Calculated properties

## Hf₀.₅Zr₀.₅O₂:(Y,P) in the polar Pca2₁ phase, on 6.25% and 6.25% of cation sites respectively, at zero stress, single quasirandom Hf₁₄Zr₁₄Y₂P₂O₆₄ supercell without domain walls, tensor axes: 1 long axis, 3 along P (P = 0 in fluorite)
r²SCAN+rVV10 results
remark: not checked against measurements; functionals disagree widely
stress-form piezoelectric constant (e33): -0.79 C/m²

## otherwise adsorbate-free AlN(101̄0) surface, reaction H2(g) + C2H5* → H* + C2H6(g) (exchange with a surface group; the molecule's H atom bonds to the surface group's C atom, and the rest of the molecule stays on the surface) at a surface Al atom, N-H at a neighbouring site, 1.23 nm² periodic surface cell
transition-state theory on r²SCAN+rVV10 results
remark: not checked against measurements
log10 r (r in s⁻¹ per free site), from the gas phase at 1 Torr and 1100 °C: 1.2
log10 r (r in s⁻¹ per free site), from the gas phase at 1 Torr and 1350 °C: 1.6
log10 r (r in s⁻¹ per free site), from the gas phase at 1 Torr and 1600 °C: 1.9

## hydrogen interstitial defect in amorphous In-Hf-Zn oxide of metal composition In:Hf:Zn = 3:1:2, site-averaged value
DD-PBE0 results
remark: a learned potential made the glass; not checked against measurements; some of its traps are shallow in r2SCAN, and may ionise in a larger cell
transition level ε(+1/-1) measured down from the CBM: -0.11 eV
E_c − E(+1/-1), both charge states taken after any downhill hop: -0.11 eV

## a free-standing (111) film of 6 cation layers cut from polar orthorhombic (Pca21) ZrO2, polar axis c, 1×2 cell, with 2 × (OH⁻ added on the positive face and H⁺ added on the negative face), doped with 2 Al for Zr and 1 O vacancy per 92 Å² cell, dopants in the outermost cation layer at the polarization's negative face
one-shot HSE06 on r²SCAN+rVV10 orbitals and geometries results
remark: not checked against measurements; includes a lasting rearrangement of the host
reaction energy for Al doping from corundum with monoclinic ZrO₂ as the by-product: 0.502 eV per Al

## LaCu₂Si₂ (I4/mmm), single-crystalline, (110) top surface, I ∥ [11̄1], specularity parameter p = 0 at all surfaces
r²SCAN + a Boltzmann size-effect model results
remark: not checked against measurements; its bulk resistivity comes from a calculation that missed its lab check
square-wire resistivity at 295 K and 5 nm linewidth: 38.0 μΩ·cm
square-wire resistivity at 295 K and 10 nm linewidth: 25.5 μΩ·cm
square-wire resistivity at 295 K and 20 nm linewidth: 18.9 μΩ·cm

## hydroxylated alpha-phase Al₂O₃ (0001) with 15.3 × 10¹⁴ bridging OH groups per cm², C atom (in a molecule with no bond to the surface; bonded to 3 H and C) of intact adsorbed BuNH2, adsorbate coverage of 0.73 per nm²
r²SCAN+rVV10 results
r(C-H): 1.09 Å
d_C-C: 1.52 Å
vertical distance above the highest heavy atom of the adsorbate-free surface: 3.4 Å

## atomic O on the Si-terminated MnP-type RhSi(011) surface, axes b < a < c, the most weakly bound atom of an adsorbed layer of 10.1 O atoms/nm² (8 per cell), with the others left on the surface, most stable site
rev-vdW-DF2 results
remark: the layer reconstructs the surface, and other reconstructions may be lower; metastable, as a structure with a displaced host atom lies over 1 eV lower
height of O relative to the top atomic plane of the clean surface: 0.31 Å
nearest O–Si separation: 1.64 Å
nearest O–Rh separation: 2.06 Å
d(O–O) to the nearest other atom of the adlayer: 2.59 Å
atoms-in-molecules (AIM) charge of oxygen: -1.25 e

## single Sn vacancy in a freestanding 1T-SnSe₂ monolayer
r²SCAN+rVV10 + SOC results
remark: the same atoms are lower as another defect; such values missed their lab check
transition level ε(+2/0) measured from the VBM: 0.16 eV
transition level ε(+2/0) measured down from the CBM: 0.92 eV
(+2/0) charge transition level relative to the vacuum level: -6.13 eV

## Ru (P63/mmc), cleavage through a sheet of Sn on Ru sites in the (0001) plane, 3.95 Sn per nm² or 1 per 4 primitive cells of the plane, neutral cell, cut between atomic planes 2.13 Å apart
r2SCAN results
remark: r2SCAN probably overstates the clean faces' magnetism
traction at a rigid opening displacement of 2.2 Å: 5.73 GPa

## amorphous SiO2 with one OH group to six Si (modelled as Si36O75H6), reaction Si-O + H2S → Si-SH + H-O of one molecule with one Si-O bond, at one 1.61 Å bond picked for a low transition state, with the attacked Si bonded to 4 O, and the leaving O to 2 Si at an angle of 140° to the bond, in the product
r²SCAN+rVV10 results
remark: the glass is a bond-switching model
internuclear distance r between the attacked silicon and the leaving oxygen: 3.35 Å
d(Si–S) between the attacked atom and the S from the molecule: 2.11 Å
separation between the incoming molecule's S and the transferred H: 2.57 Å
separation between the departing oxygen and the hydrogen being transferred: 0.97 Å

## a 3-atom In cluster on bare InP(110), lowest form found, unreacted with the surface
PBEsol results
remark: the same calculation in r2SCAN+rVV10 missed its lab check; the flat form isn't level
E_b/n relative to isolated adatoms (positive = attractive): 0.27 eV
energy required to detach a single atom from the cluster onto the bare surface as an isolated adatom: 0.50 eV
E_b = (E_slab + n E_atom − E_cluster/slab)/n: 2.39 eV

## dimerized silicon (100)-(2×1) with one Si–H bond per dimer atom, reaction Si-H* + TaF5 → Si-TaF4* + HF (ligand exchange on a hydrogen-ended surface), slab area 1.18 nm² per cell
transition-state theory on r²SCAN+rVV10 results
remark: not checked against measurements; the products lie above the transition state
log10 of the barrier-crossing rate in s⁻¹ per vacant site from the gas phase at 100 °C and 1 Torr: -13.3
log10 of the barrier-crossing rate in s⁻¹ per vacant site from the gas phase at 200 °C and 1 Torr: -10.2
log10 of the barrier-crossing rate in s⁻¹ per vacant site from the gas phase at 300 °C and 1 Torr: -8.1
log10 of the barrier-crossing rate in s⁻¹ per vacant site from the gas phase at 400 °C and 1 Torr: -6.6
base-10 log of the elementary-step rate constant, in s⁻¹, from the adsorbed initial state at 100 °C: -8.9
base-10 log of the elementary-step rate constant, in s⁻¹, from the adsorbed initial state at 200 °C: -4.3

## Fe segregated at the Σ5 (210)[001] symmetric tilt grain boundary in fcc Cu, A = 0.86 nm² per solute
r2SCAN results
remark: only its sign was checked against measurements
Rice-Wang change in work of separation per solute atom, solute left in its as-cleaved position (negative if embrittling): 0.22 eV
work of separation with solute minus that without, per area (solute not moved to another surface site after cleavage): 0.04 J/m²

## reaction SiF* → F* + Si* on Si-terminated tetragonal WSi2(112) precovered with 4.8 Cl per nm², cell cross-section 1.24 nm^2
harmonic transition-state theory on RPBE//rev-vdW-DF2 results
remark: the surface itself rearranges; the layer rearranges into a higher form than its reference, and a lower one may exist
log10 of the backward rate constant in site⁻¹ s⁻¹ at 300 °C and unit coverages: 2.6

## amorphous Ga2O3, O atom (bonded to 3 Ga; 2.85 Å from the defect) at an O vacancy (charge 0; the missing O was bonded to 3 Ga; nearest metals Ga at 1.5 Å, Ga at 1.6 Å, Ga at 2.1 Å, Ga at 3.2 Å and Ga at 3.4 Å)
HSE06 on r²SCAN geometries results
remark: such values missed their lab check; a learned potential made the glass
¹⁷O quadrupole coupling constant (C_Q): 5.32 MHz

## InGaZnO₄ glass, one N2 molecule, at one cell's bottleneck, in a ring of 4 In, 2 Zn and 6 O atoms, centred 1.84 Å from the nearest atom of the undisturbed glass, closest contact N to Zn 2.06 Å
r²SCAN+rVV10 results
remark: a learned potential made the glass; bonds of the glass change; a lower path may be missing
jump distance: 2.4 Å
largest shift in position of a glass atom from before to after the hop: 2.1 Å
single-hop migration barrier from the shallower site (coarser settings): 1.00 eV
barrier height of that single hop above the lower of its two minima, at coarser numerical settings: 1.20 eV